Simulation summary

[r²SCAN] tetragonal Nb5Si2As (space group I4/mcm): r2SCAN resistivity of a square wire of width 8 nm at 300 K, including any spin-orbit correction = 33.9 μΩ-cm, Drude relaxation time at 300 K (r2SCAN, with any spin-orbit correction) = 8.7 fs, Ziman resistivity ρ_e-ph at T = 77 K = 3.35 μΩ-cm, ħω_p (r2SCAN, incl. any SOC correction) = 4.59 eV, temperature coefficient of the phonon-limited resistivity at 300 K (r2SCAN, with any spin-orbit correction) = 0.378 % per K, resistivity along the most resistive direction divided by that along the least resistive (r²SCAN, any spin-orbit correction included) = 1.21
[r2SCAN, at 300 K with vibrations] CrN2 (space group P63/mmc): mean atomic volume at T = 300 K (r²SCAN, lattice vibrations included) = 7.86 Å³/atom
[r²SCAN] rhombohedral TiMgN2 (space group R-3m): crystallographic density D_x = 4.26 g/cm³, energy above the lowest-energy combination of other phases = -119 meV atom⁻¹, cohesive energy (E_coh) = 5.56 eV/atom
[Meep, on r2SCAN] Sc3Cu4Si4 (space group Immm): ER of the wire-grid polarizer (WGP) at 365 nm = 30.8 dB, transmission of the wire grid at 365 nm = 66 %
[r2SCAN+rVV10] monoclinic ordered ZrSe1.5S1.5 (space group Pm) (remark: without LO-TO splitting): highest-frequency Γ mode without LO–TO splitting = 419 cm-1
[r2SCAN+rVV10] monoclinic MoTmO4F (space group P21/c): ΔE_f = -3.14 eV/atom
[PBEsol-1/2] Rb2HgSnSe4 (space group I-42m): bandgap calculated with the PBEsol-1/2 method = 2.39 eV
[GGA-PBEsol] tetragonal Mn4ZrCaSi4 (space group P4/mmm): maximum spin polarization of the phonon-limited current over all directions = 0.00 %, magnitude of the average transport spin polarization (electron–phonon scattering only) = 0.00 %, phonon-limited electrical resistivity at 300 K in the lowest-resistivity direction = 38.06 μΩ-cm
[r2SCAN, intrinsic part, bands filled at 300 K] monoclinic Ag4MgLi (space group C2/m): r2SCAN SHC = 183 ħ/e S/cm
[a search for hops corrected in HSE06 (with a learned potential, which alone relaxed some or all structures)] trigonal ZnMg2O3 (space group P-3m1), ion: Mg, by: vacancy, directions: 1: V_Mg hopping barrier E_mig for the easiest percolating pathway at the HSE06 level = 2.08 eV
[r²SCAN] monoclinic Ni8Co3 (space group C2/m): cell volume per atom = 10.6 Å³/atom
[r²SCAN] CsInTe2 (space group I4/mcm): ΔE_f = -0.93 eV/atom
[r2SCAN+rVV10] monoclinic Li2SiS3 (space group Cc): shear modulus of elasticity = 18 GPa, elastic modulus (E) = 48 GPa
[r²SCAN] hexagonal ScYB4 (space group P6/mmm): K_0 = 180 GPa
[MS2] cubic Cu4SO4Te (space group P213): ΔE_f = -0.55 eV/atom
[r2SCAN+rVV10] Sc6Sb5Te (space group C2/m): principal EFG component V_zz at Sb = -2.33 10²¹ V/m², antimony quadrupole asymmetry parameter = 0.17, highest nuclear quadrupole resonance frequency of ¹²¹Sb = 9.10 MHz